cubic Tb7Al (Fm-3m, cubic) by r2SCAN meta-GGA → density ρ 7.93 g/cc, electronic DOS g(E_F) 0.856 per eV per atom